Computed values

| Formula | Space group | Case | Method | Remark | Result |
|---|---|---|---|---|---|
| Y2PdAu3Al4 | P-4m2 | Pt incorporated on the Pd sublattice, on 1 of 4 sublattice sites | HSE06 | doubtful: it includes the strain energy of another functional's geometry | ΔE_sub -0.4 eV |
| Ti6Ga2C | P4/mmm | Ta substituting for Ti (12-fold site), 1 in 24 | r2SCAN | - | ΔE_sub 0.3 eV |
| Zr4V2C3N3 | P3m1 | Mn incorporated on the vanadium sublattice (next to 3 C and 3 N), on 1 of 6 sublattice sites | TASK | - | D(E) averaged from about 0.4 eV below to about 0.4 eV above EF 0.312 states/eV per atom; electron spin polarization in an energy window around EF 33.71 %; net spin magnetic moment per cell 9.796 μB; largest on-site spin moment 3.373 μB |
| BaRh4Sn6 | I-42m | (001) surface plane, 14.4-Å-thick slab | r2SCAN | - | mean distance to the closest neighbouring atom 2.673 Å; separation of the film's two opposite outermost atomic planes 13.72 Å; shortest interatomic distance 2.555 Å |
| Cu2ZnSnSe4 | I-42m | Rh incorporated on the Sn sublattice, on 1 of 4 sublattice sites | HSE06 | doubtful: it includes the strain energy of another functional's geometry | ΔE_sub 1.9 eV |
| BaSr2Zn | P4mm | (110) surface plane, 11.4-Å-thick slab | SCAN+rVV10 | doubtful | D(E) averaged from about 0.2 eV below to about 0.2 eV above EF 1.260 states/eV per atom |
| Ti2CoIrGe2 | Pmc21 | - | LDA | doubtful: it includes the strain energy of another functional's geometry | ΔE_mix vs. Pnma TiIrGe and Pnma TiCoGe 4.536 meV per atom |
| NiCu | C2/m | - | r2SCAN | - | net magnetic moment μ 0.2 μB/atom |
| BaNi4O8 | R-3m | - | LDA | - | D(E) averaged from about 0.4 eV below to about 0.4 eV above EF 0.742 states/eV per atom; electron spin polarization in an energy window around EF 41.77 %; largest on-site spin moment 0.539 μB |
| MgCdTe2 | Pmn21 | (100) surface, 11.4 Å film | HSE06 | - | theoretical direct gap Eg,dir 2.814 eV |
| Ba2PtGa | R3m | (11-20) surface plane, 9.0-Å-thick slab | r²SCAN+D3(BJ)-ATM | - | surface energy σ 0.6 J/m² |
| CoPtNiSi3 | R3m | (11-20) surface plane, 7.4-Å-thick slab | rMS-RPBEl | doubtful: the cells may differ in a second way, such as a distortion that only some of them made, so their differences needn't come from the stated change | workfunction 4.8 eV |